Relaxed structures from a DFT study of HCOOH adsorbed on hydroxylated wurtzite ZnO(0001), with 5.6 bridging OH per nm²

They can include metastable forms and reference structures, such as a clean host or a free molecule. Learned potentials proposed many of the starting structures, and made any amorphous part.

A slab (CH14O56Zn48), relaxed in r2SCAN+rVV10 with the first 54 atoms held:
119
Lattice="11.174 0 0 -5.587 9.677 0 0 0 29" pbc="T T F"
H 0.863 1.576 5
H 6.45 1.576 5
H 0.863 4.802 5
H 6.45 4.801 5
H 0.863 8.027 5
H 6.45 8.027 5
O 0.86 1.577 5.964
O 6.447 1.577 5.964
O 3.672 3.197 5.997
O 9.259 3.197 5.997
O 0.86 4.803 5.964
O 6.447 4.803 5.964
O -1.915 6.423 5.997
O 3.672 6.423 5.997
O 0.86 8.028 5.964
O 6.447 8.029 5.964
O -1.915 9.648 5.997
O 3.672 9.649 5.997
Zn 4.475 1.585 6.592
Zn 10.062 1.585 6.592
Zn 1.898 3.19 6.626
Zn 7.486 3.19 6.626
Zn -1.112 4.81 6.592
Zn 4.475 4.81 6.592
Zn -3.688 6.416 6.626
Zn 1.899 6.416 6.626
Zn -1.112 8.036 6.592
Zn 4.475 8.036 6.592
Zn -3.688 9.642 6.626
Zn 1.898 9.642 6.626
O 4.606 1.587 8.586
O 10.193 1.587 8.586
O 1.752 3.179 8.559
O 7.339 3.179 8.559
O -0.981 4.812 8.586
O 4.606 4.812 8.586
O 1.752 6.405 8.559
O 7.339 6.405 8.559
O -0.981 8.038 8.586
O 4.606 8.038 8.586
O -3.836 9.63 8.559
O 1.752 9.63 8.559
Zn 3.638 3.2 9.166
Zn 9.225 3.2 9.166
Zn -1.949 6.425 9.166
Zn 3.638 6.425 9.166
Zn -1.949 9.651 9.166
Zn 3.638 9.651 9.166
Zn 0.864 1.565 9.272
Zn 6.451 1.565 9.272
Zn 0.864 4.791 9.272
Zn 6.451 4.79 9.272
Zn 0.864 8.016 9.272
Zn 6.451 8.016 9.272
O 3.588 0.008 11.14
O 3.588 3.234 11.145
O 9.169 3.2 11.113
O -1.992 6.446 11.12
O 3.611 9.618 11.12
O 6.461 1.536 11.237
O 0.887 1.568 11.214
O 0.866 4.798 11.211
O 6.464 4.78 11.242
O 3.61 6.418 11.152
O 0.872 8.007 11.217
O 6.479 8.04 11.245
Zn 4.545 1.622 11.714
Zn 10.145 1.579 11.658
Zn -1.04 4.817 11.675
Zn -1.036 8.064 11.693
Zn 4.563 4.818 11.788
Zn 4.57 8.028 11.751
Zn 1.757 3.189 11.932
Zn 7.375 3.152 11.914
Zn 1.778 6.396 11.923
Zn 7.378 6.405 11.902
Zn 1.814 9.592 11.912
Zn -3.8 9.663 11.971
O 10.085 1.601 13.556
O -1.117 4.849 13.591
O -1.073 8.128 13.622
O 4.543 1.723 13.663
O 4.597 8.027 13.702
O 4.606 4.846 13.752
O 7.378 3.062 13.926
O 1.702 3.201 13.904
O 1.761 6.378 13.901
O 7.404 6.392 13.908
O 1.858 9.52 13.904
O 1.804 0.015 13.998
Zn 9.3 3.202 14.303
Zn 3.584 3.273 14.347
Zn -1.859 6.484 14.315
Zn 3.728 0.076 14.357
Zn 6.354 1.427 14.381
Zn 3.651 6.453 14.35
Zn 6.409 8.034 14.442
Zn 3.758 9.672 14.401
Zn 6.444 4.754 14.488
Zn 0.688 7.998 14.55
Zn 0.601 1.636 14.614
Zn 0.628 4.827 14.559
O 5.35 0.127 15.668
O -0.367 3.347 15.677
O -0.301 6.516 15.671
O 10.595 0.489 15.867
O 4.016 6.489 16.328
O 3.867 3.382 16.356
H 4.875 3.739 16.437
O 6.149 4.317 16.36
O 6.045 7.499 16.37
H 5.36 9.456 16.413
H 5.243 0.304 16.607
H -0.468 3.125 16.606
H -0.42 6.536 16.624
H 3.348 4.105 16.728
H 6.853 3.805 16.765
C 5.085 6.864 16.879
H 5.18 6.63 17.951

A slab (CH14O56Zn48), relaxed in r2SCAN+rVV10 with the first 54 atoms held:
119
Lattice="11.174 0 0 -5.587 9.677 0 0 0 29" pbc="T T F"
H 0.863 1.576 5
H 6.45 1.576 5
H 0.863 4.802 5
H 6.45 4.801 5
H 0.863 8.027 5
H 6.45 8.027 5
O 0.86 1.577 5.964
O 6.447 1.577 5.964
O 3.672 3.197 5.997
O 9.259 3.197 5.997
O 0.86 4.803 5.964
O 6.447 4.803 5.964
O -1.915 6.423 5.997
O 3.672 6.423 5.997
O 0.86 8.028 5.964
O 6.447 8.029 5.964
O -1.915 9.648 5.997
O 3.672 9.649 5.997
Zn 4.475 1.585 6.592
Zn 10.062 1.585 6.592
Zn 1.898 3.19 6.626
Zn 7.486 3.19 6.626
Zn -1.112 4.81 6.592
Zn 4.475 4.81 6.592
Zn -3.688 6.416 6.626
Zn 1.899 6.416 6.626
Zn -1.112 8.036 6.592
Zn 4.475 8.036 6.592
Zn -3.688 9.642 6.626
Zn 1.898 9.642 6.626
O 4.606 1.587 8.586
O 10.193 1.587 8.586
O 1.752 3.179 8.559
O 7.339 3.179 8.559
O -0.981 4.812 8.586
O 4.606 4.812 8.586
O 1.752 6.405 8.559
O 7.339 6.405 8.559
O -0.981 8.038 8.586
O 4.606 8.038 8.586
O -3.836 9.63 8.559
O 1.752 9.63 8.559
Zn 3.638 3.2 9.166
Zn 9.225 3.2 9.166
Zn -1.949 6.425 9.166
Zn 3.638 6.425 9.166
Zn -1.949 9.651 9.166
Zn 3.638 9.651 9.166
Zn 0.864 1.565 9.272
Zn 6.451 1.565 9.272
Zn 0.864 4.791 9.272
Zn 6.451 4.79 9.272
Zn 0.864 8.016 9.272
Zn 6.451 8.016 9.272
O 9.173 0.01 11.144
O 3.657 3.237 11.117
O 9.203 3.17 11.144
O -1.975 6.379 11.131
O 3.593 6.42 11.148
O -2.029 9.626 11.134
O 6.434 1.541 11.195
O 0.875 1.579 11.247
O 0.87 4.834 11.216
O 6.471 4.797 11.215
O 0.87 7.996 11.223
O 6.477 8.03 11.242
Zn 4.533 1.571 11.679
Zn -1.04 8.015 11.695
Zn 4.545 8.053 11.657
Zn 10.154 1.586 11.805
Zn 1.823 3.229 11.828
Zn -1.018 4.779 11.766
Zn 4.587 4.842 11.778
Zn 7.356 3.149 11.854
Zn 7.394 6.393 11.908
Zn 1.746 9.621 11.907
Zn 1.786 6.41 11.992
Zn -3.817 9.65 11.97
O 4.45 1.552 13.591
O -1.116 7.988 13.619
O 4.545 8.149 13.587
O -1.021 4.7 13.712
O 4.673 4.928 13.737
O 10.186 1.581 13.799
O 7.314 3.039 13.8
O 1.946 3.313 13.757
O 7.409 6.376 13.899
O 1.691 9.601 13.881
O 1.838 6.431 13.995
O -3.87 9.675 14.055
Zn 9.158 0.006 14.263
Zn 3.788 3.252 14.305
Zn 3.758 6.521 14.347
Zn -1.908 9.614 14.332
Zn 9.173 3.16 14.353
Zn -1.86 6.345 14.368
Zn 6.335 7.948 14.374
Zn 6.194 1.506 14.542
Zn 0.875 1.8 14.466
Zn 6.463 4.659 14.558
Zn 0.637 7.994 14.585
Zn 0.771 4.775 14.659
O 5.271 3.092 15.675
O -0.301 6.394 15.714
O -0.346 9.593 15.691
O 0.612 3.147 15.923
O 5.13 7.167 15.884
H 4.388 8.478 16.332
O 3.807 9.314 16.297
H -0.197 3.124 16.446
O 8.927 3.228 16.382
O 7.449 4.934 16.39
H 5.53 6.57 16.526
H 5.135 3.093 16.625
H -0.442 9.63 16.646
H -0.403 6.423 16.669
H 9.823 0.34 16.794
C 8.222 4.114 16.937
H 8.308 4.172 18.038

A slab (CH14O56Zn48), relaxed in r2SCAN+rVV10 with the first 54 atoms held:
119
Lattice="11.174 0 0 -5.587 9.677 0 0 0 29" pbc="T T F"
H 0.863 1.576 5
H 6.45 1.576 5
H 0.863 4.802 5
H 6.45 4.801 5
H 0.863 8.027 5
H 6.45 8.027 5
O 0.86 1.577 5.964
O 6.447 1.577 5.964
O 3.672 3.197 5.997
O 9.259 3.197 5.997
O 0.86 4.803 5.964
O 6.447 4.803 5.964
O -1.915 6.423 5.997
O 3.672 6.423 5.997
O 0.86 8.028 5.964
O 6.447 8.029 5.964
O -1.915 9.648 5.997
O 3.672 9.649 5.997
Zn 4.475 1.585 6.592
Zn 10.062 1.585 6.592
Zn 1.898 3.19 6.626
Zn 7.486 3.19 6.626
Zn -1.112 4.81 6.592
Zn 4.475 4.81 6.592
Zn -3.688 6.416 6.626
Zn 1.899 6.416 6.626
Zn -1.112 8.036 6.592
Zn 4.475 8.036 6.592
Zn -3.688 9.642 6.626
Zn 1.898 9.642 6.626
O 4.606 1.587 8.586
O 10.193 1.587 8.586
O 1.752 3.179 8.559
O 7.339 3.179 8.559
O -0.981 4.812 8.586
O 4.606 4.812 8.586
O 1.752 6.405 8.559
O 7.339 6.405 8.559
O -0.981 8.038 8.586
O 4.606 8.038 8.586
O -3.836 9.63 8.559
O 1.752 9.63 8.559
Zn 3.638 3.2 9.166
Zn 9.225 3.2 9.166
Zn -1.949 6.425 9.166
Zn 3.638 6.425 9.166
Zn -1.949 9.651 9.166
Zn 3.638 9.651 9.166
Zn 0.864 1.565 9.272
Zn 6.451 1.565 9.272
Zn 0.864 4.791 9.272
Zn 6.451 4.79 9.272
Zn 0.864 8.016 9.272
Zn 6.451 8.016 9.272
O 9.189 0.012 11.124
O 3.602 3.211 11.144
O 9.209 3.172 11.131
O -1.991 6.439 11.128
O 3.574 6.43 11.133
O -1.99 9.659 11.119
O 0.899 1.584 11.25
O 6.428 1.575 11.215
O 0.894 4.812 11.222
O 6.475 4.761 11.24
O 0.854 7.995 11.217
O 6.469 7.982 11.226
Zn 4.542 8.052 11.648
Zn -1.021 4.814 11.67
Zn 4.554 4.83 11.702
Zn 4.531 1.583 11.76
Zn 10.172 1.588 11.778
Zn -1.042 8.059 11.752
Zn 7.406 3.132 11.913
Zn 1.796 3.223 11.947
Zn 7.391 6.369 11.916
Zn -3.787 9.608 11.899
Zn 1.756 9.622 11.856
Zn 1.769 6.42 11.988
O -1.078 4.845 13.574
O 4.567 4.917 13.65
O 4.53 8.13 13.572
O 4.468 1.62 13.694
O -1.125 8.119 13.674
O 10.226 1.58 13.751
O 1.746 9.619 13.798
O 7.459 3.062 13.912
O -3.84 9.526 13.877
O 1.814 3.274 13.971
O 7.374 6.293 13.966
O 1.794 6.444 13.983
Zn 9.184 0.022 14.249
Zn -1.861 6.449 14.331
Zn 3.703 6.525 14.331
Zn 6.311 7.911 14.34
Zn 0.91 1.574 14.37
Zn -1.812 3.232 14.413
Zn 3.732 3.288 14.36
Zn 6.368 4.637 14.393
Zn 3.68 0.02 14.544
Zn 6.285 1.527 14.539
Zn 0.616 4.869 14.641
Zn 0.664 8.072 14.611
O 5.579 0.029 15.718
O 5.336 3.387 15.691
O -0.337 6.527 15.693
O 5.046 7.097 15.846
O -0.562 3.68 15.887
H 4.377 8.521 16.288
O 3.986 9.447 16.272
O 0.839 1.158 16.385
H -0.205 2.958 16.414
O 2.921 0.3 16.506
H 10.321 0.353 16.501
H 5.332 6.496 16.54
H 5.344 0.058 16.649
H -0.458 6.329 16.625
H 5.305 3.374 16.651
C 1.818 0.614 16.984
H 1.657 0.406 18.058

A slab (H12O54Zn48), relaxed in r2SCAN+rVV10 with the first 54 atoms held:
114
Lattice="11.174 0 0 -5.587 9.677 0 0 0 29" pbc="T T F"
H 0.863 1.576 5
H 6.45 1.576 5
H 0.863 4.802 5
H 6.45 4.801 5
H 0.863 8.027 5
H 6.45 8.027 5
O 0.86 1.577 5.964
O 6.447 1.577 5.964
O 3.672 3.197 5.997
O 9.259 3.197 5.997
O 0.86 4.803 5.964
O 6.447 4.803 5.964
O -1.915 6.423 5.997
O 3.672 6.423 5.997
O 0.86 8.028 5.964
O 6.447 8.029 5.964
O -1.915 9.648 5.997
O 3.672 9.649 5.997
Zn 4.475 1.585 6.592
Zn 10.062 1.585 6.592
Zn 1.898 3.19 6.626
Zn 7.486 3.19 6.626
Zn -1.112 4.81 6.592
Zn 4.475 4.81 6.592
Zn -3.688 6.416 6.626
Zn 1.899 6.416 6.626
Zn -1.112 8.036 6.592
Zn 4.475 8.036 6.592
Zn -3.688 9.642 6.626
Zn 1.898 9.642 6.626
O 4.606 1.587 8.586
O 10.193 1.587 8.586
O 1.752 3.179 8.559
O 7.339 3.179 8.559
O -0.981 4.812 8.586
O 4.606 4.812 8.586
O 1.752 6.405 8.559
O 7.339 6.405 8.559
O -0.981 8.038 8.586
O 4.606 8.038 8.586
O -3.836 9.63 8.559
O 1.752 9.63 8.559
Zn 3.638 3.2 9.166
Zn 9.225 3.2 9.166
Zn -1.949 6.425 9.166
Zn 3.638 6.425 9.166
Zn -1.949 9.651 9.166
Zn 3.638 9.651 9.166
Zn 0.864 1.565 9.272
Zn 6.451 1.565 9.272
Zn 0.864 4.791 9.272
Zn 6.451 4.79 9.272
Zn 0.864 8.016 9.272
Zn 6.451 8.016 9.272
O 9.174 0.023 11.15
O 3.57 3.175 11.143
O 9.174 3.216 11.128
O -1.986 6.406 11.129
O 3.645 6.449 11.109
O -1.968 9.596 11.144
O 6.457 1.551 11.221
O 0.928 4.799 11.217
O 6.445 4.788 11.207
O 6.472 8.031 11.21
O 0.856 8.059 11.226
O 0.866 1.575 11.271
Zn 4.553 1.561 11.695
Zn -0.993 4.809 11.685
Zn 4.542 4.8 11.689
Zn 4.564 8.082 11.685
Zn 10.12 1.631 11.774
Zn 1.818 6.457 11.843
Zn -1.027 7.983 11.805
Zn 7.348 3.175 11.902
Zn 7.361 6.399 11.889
Zn -3.778 9.618 11.908
Zn 1.777 3.191 11.98
Zn 1.78 9.638 11.99
O 4.485 1.532 13.626
O -0.861 4.791 13.597
O 4.479 4.804 13.617
O 4.575 8.175 13.611
O 10.091 1.779 13.744
O 7.314 6.376 13.848
O 1.939 6.546 13.776
O -1.07 7.851 13.762
O 7.29 3.165 13.865
O -3.744 9.578 13.917
O 1.807 9.652 13.994
O 1.756 3.181 14.069
Zn 3.717 3.171 14.34
Zn 3.792 6.507 14.272
Zn -1.83 9.551 14.343
Zn 9.307 0.077 14.359
Zn 0.746 1.479 14.412
Zn 9.167 3.395 14.365
Zn 0.893 4.99 14.437
Zn -1.97 6.227 14.377
Zn 6.249 4.782 14.515
Zn 6.312 7.998 14.511
Zn 6.246 1.561 14.561
Zn 0.734 7.969 14.673
O 10.928 0.15 15.702
O 5.29 3.186 15.696
O 5.327 6.495 15.665
O -0.295 9.609 15.719
O -2.163 4.801 15.846
O 0.539 6.303 15.901
H 8.259 4.789 16.446
H -0.232 6.107 16.445
H 5.151 3.189 16.646
H 5.134 6.575 16.603
H 10.84 0.28 16.65
H -0.415 9.589 16.672
